Formula; Space group; Case; Theory; Remark; γ_surf [J/m2]
LaIr2Ge2; P4/nmm; (113) surface; r2SCAN meta-GGA; -; 1.47
Ca2Sc2O5; Cmcm; (001) surface; r²SCAN+rVV10; -; 1.42
MoWZr; Imma, orthorhombic; (110) facet; DFT (PBEsol); -; 3.11
AlCu16Si7Te32YZn7; Cm, monoclinic; (021) facet; r2SCAN meta-GGA; may be polar; 0.43